Computed values

According to HSE06, SnGe$_{3}$Si$_{6}$ [Imm2, orthorhombic] has an energy of formation of 0.05 eV/atom. At the r2SCAN+D3(BJ) level, Ga$_{3}$Se$_{2}$S [P3m1, trigonal] (-1.5% biaxial strain in the (0001) plane) shows a computed smallest direct gap of 1.841 eV. At the PBEsol level, VSi$_{2}$C$_{3}$ [Cmc2$_{1}$, orthorhombic] shows a net moment of 0.14 μB/atom. At the r2SCAN+rVV10 level, FeV$_{2}$TeS$_{5}$ [Cm, monoclinic] (remark: doubtful: it includes the strain energy of another functional's geometry) shows an energy of formation of -0.69 eV/atom. At the r2SCAN+D3(BJ) level, ScSi$_{2}$ [I4$_{1}$/amd, tetragonal] shows an energy of formation of -0.44 eV/atom. At the HSE06 level, Na2ScSbTe4 [P2/m] shows a computed smallest direct gap of 1.583 eV and a hole mass (harmonic mean over directions) of 0.268 m_e. According to DD-r2SCANH, K$_{2}$TiBr$_{4}$I$_{2}$ [C2/m, monoclinic] has a computed smallest direct gap of 3.280 eV and a median energy of the optical transitions of 8.372 eV. At the r2SCAN+D3(BJ) level, LuInS3 [Cmc21] shows a volume of 24.8 Å³/atom. According to HSE06, BaLi4Y4 [I4/mmm] has a density of states within about 0.2 eV of the Fermi level of 0.789 states/eV per atom. According to MS0, NiPd3 [Cmmm] (on the lattice of PtPd3) has a density of states within about 0.2 eV of the Fermi level of 1.113 states/eV per atom, a mean Fermi velocity of 3.086 10⁵ m/s, a spin polarisation near the Fermi level of -64.97 % and a largest spin moment on one atom of 1.193 μB. At the HSE06 level, SnReS4 [C2/m] shows a density of states within about 0.2 eV of the Fermi level of 0.134 states/eV per atom, a spin polarisation near the Fermi level of 51.10 % and a largest spin moment on one atom of 2.026 μB. According to r2SCAN+rVV10, SnTe$_{2}$ [Pa-3, cubic] (started as pyrite) (remark: doubtful) has a density of states within about 0.4 eV of the Fermi level of 0.543 states/eV per atom. According to HSE06, TlAlW$_{2}$O$_{8}$ [P-3m1, trigonal] has a computed smallest direct gap of 6.307 eV and a median energy of the optical transitions of 9.449 eV. At the SevenNet-l3i5 (machine-learned potential) level, Pb$_{4}$SiGe$_{3}$ [R3m, rhombohedral] (remark: doubtful: it relaxed to a cell whose proportions differ from the given one's by over 8%) shows a shear modulus (Hill average) of 5.65 GPa, a Young's modulus (Hill average) of 16.26 GPa, an elastic constant C11 of 51.66 GPa, an elastic constant C12 of 36.47 GPa, an elastic constant C13 of 41.58 GPa and an elastic constant C33 of 68.45 GPa. At the PBEsol level, ErRu2GeC [Cmcm] shows a density of states within about 0.2 eV of the Fermi level of 1.792 states/eV per atom, a spin polarisation near the Fermi level of -68.91 % and a largest spin moment on one atom of 2.598 μB. According to PBEsol, a 2D sheet of CoCrS$_{2}$Br$_{2}$ (+2% uniaxial strain along a shortest lattice vector) has an ionization energy of 5.63 eV. At the PBEsol level, KBaAs [F-43m, cubic] (remark: doubtful) shows a mean electronic relative permittivity of 6.320 and a long-wavelength refractive index (mean over directions) of 2.514. At the PET-OMat-S (machine-learned potential) level, TaNb$_{5}$Co$_{4}$Ni$_{2}$ [Imm2, orthorhombic] shows a volume of 14.4 Å³/atom. At the r²SCAN level, Hf$_{6}$Al$_{2}$O [P-3m1, trigonal] shows a density of 11.51 g/cm³, a mean distance to the nearest neighbour of 2.407 Å, a lattice constant a of 6.184 Å, a lattice constant c of 4.969 Å and a mean distance from the Hf site to its first shell of neighbours of 2.237 Å. At the r²SCAN level, Ta$_{2}$NbGe$_{3}$C$_{6}$ [P3m1, trigonal] shows a density of 7.839 g/cm³, a mean distance to the nearest neighbour of 2.025 Å, a lattice constant a of 3.291 Å, a lattice constant c of 16.82 Å and a mean distance from the Nb site to its 4 nearest neighbours of 2.079 Å. According to PBEsol, CaTiH6 [R-3] has an energy of formation of 0.03 eV/atom. According to HSE06, KAuPSe$_{3}$ [C2/m, monoclinic] (-1.2% uniaxial strain along [100]) has a volume of 28.5 Å³/atom. According to r²SCAN, UCu$_{2}$P$_{2}$O$_{10}$ [C2/m, monoclinic] (+1% biaxial strain in the (010) plane) has a volume of 13.2 Å³/atom. At the PBEsol+D3(BJ) level, CsAgBr$_{2}$I [I4/mmm, tetragonal] (remark: doubtful) shows a volume of 31.5 Å³/atom. According to revTPSS, BiTlF$_{6}$ [R-3, rhombohedral] has a hole mass (harmonic mean over directions) of 1.301 m_e. At the PBEsol level, Ta$_{3}$Co$_{7}$RuAl [P3m1, trigonal] shows an energy of formation of -0.28 eV/atom. At the PBEsol level, CO$_{2}$ [P2$_{1}$/c, monoclinic] shows a mean distance from the C site to its 4 nearest neighbours of 1.393 Å. According to PET-OMAD-S (machine-learned potential), MgCd3Se3Te [Pmm2] (+1% biaxial strain in the (001) plane, other dimensions held) has an energy relative to the unstrained cell of 1.994 meV/atom and a mean in-plane stress, positive in tension of 1.357 GPa. According to HISS, GdSc$_{2}$ZnN [P4/mmm, tetragonal] has a transverse speed of sound in a polycrystal of 3.628 km/s and an elastic Debye temperature of 448.5 K. According to SevenNet-0 (machine-learned potential), Hf$_{4}$NiAs [P4/mcc, tetragonal] has a lowest optical phonon at the zone centre (negative if imaginary) of 58.59 cm⁻¹. At the r2SCAN+D3(BJ) level, triclinic C10H12Cl2AgN4O2 [P-1, triclinic] (at 3 gigapascals) (remark: doubtful: the average over energy may be far from the value at the Fermi level itself, and can even change the other way) shows a density of states within about 0.4 eV of the Fermi level of 0.087 states/eV per atom. At the r²SCAN level, InRu$_{2}$P [Cmcm, orthorhombic] (on the lattice of MgRu2P) shows a density of states within about 0.2 eV of the Fermi level of 0.633 states/eV per atom.